First-principles data

## K2NiF4-type MnO4Sr2
r2SCAN+U results
3d orbital population per Mn atom (occupied states): 4.8
occupied Mn 3d band center relative to the valence band maximum: -3.90 eV
2p orbital population per O atom (occupied states): 5.2
occupied O 2p band center relative to the valence band maximum: -1.82 eV

## barium calcium magnesium telluride BaCa2MgTe4 (Cmcm, no. 63)
r2SCAN+rVV10 results
electron effective mass mn* (density of states): 0.43 m0
NC (300 K): 7.1e+18 cm⁻³
energy distance from the lowest conduction band to the next: 0.26 eV
effective hole mass: 0.62 m0
mdh*: 0.78 m0
effective density of states at the valence band edge at 300 K: 1.7e+19 cm⁻³

## intermetallic Ni2IrPt2 (R-3m, no. 166), Ir-193 Mossbauer data
r²SCAN results
chemical isomer shift of Ir relative to iridium metal: 0.53 mm/s

## In2S3 (diindium trisulfide) (C2/m, no. 12)
r2SCAN+rVV10 results
intralayer electron effective mass: 0.22 m0
electron effective mass mn* (density of states): 0.21 m0
NC (300 K): 2.5e+18 cm⁻³
energy distance from the lowest conduction band to the next: 0.75 eV
effective hole mass: 1.7 m0
in-plane hole mass: 1.5 m0

## C4H6N7NaO2 (P2_1/c, no. 14)
r2SCAN+rVV10 results
Bader partial charge averaged over Na sites: 0.90 e
Bader partial charge averaged over C sites: 1.03 e
Bader partial charge averaged over O sites: -1.26 e
Bader partial charge averaged over N sites: -0.67 e
Bader partial charge averaged over H sites: 0.37 e

## zirconium niobium carbide Zr3NbC4 (R-3m, no. 166)
r²SCAN results
bulk elastic modulus: 250 GPa

## Tl2CaF8 (C2/m)
r²SCAN results
mean Bader atomic volume of thallium: 14.6 Å^3
mean Bader atomic volume of calcium: 12.2 Å^3
mean Bader atomic volume of fluorine: 16.1 Å^3

## TaFeNiAl (F-43m)
r²SCAN results
5d orbital population per Ta atom (occupied states): 4.1
centre of gravity of the occupied Ta 5d states with respect to the Fermi energy: -3.04 eV
3d orbital population per Fe atom (occupied states): 7.0
centre of gravity of the occupied Fe 3d states with respect to the Fermi energy: -1.85 eV
3d orbital population per Ni atom (occupied states): 8.7
centre of gravity of the occupied Ni 3d states with respect to the Fermi energy: -2.93 eV

## GeP2S6 (R3, no. 146)
r2SCAN+rVV10 results
C11: 102 GPa
C12: 23.8 GPa
C13: 1.4 GPa
C33: 36.1 GPa
C44: 7.1 GPa
C14: -0.7 GPa

## CeP2 (P21/c)
r²SCAN results
shortest P–P bond length: 2.22 Å
distance between the nearest cerium and phosphorus atoms: 2.91 Å

## europium gold phosphide EuAuP (P6_3/mmc, no. 194)
r²SCAN results
Fermi-level DOS projected onto Eu 5d orbitals (per eV per Eu atom): 0.19
Fermi-level DOS projected onto Eu 4f orbitals (per eV per Eu atom): 0.34
Fermi-level DOS projected onto Au 5d orbitals (per eV per Au atom): 0.027
Fermi-level DOS projected onto P 3p orbitals (per eV per P atom): 0.070

## Sc3Rh2Pd (P4/mmm)
r²SCAN results
Bader partial charge averaged over Sc sites: 1.58 e
Bader partial charge averaged over Rh sites: -1.64 e
Bader partial charge averaged over Pd sites: -1.46 e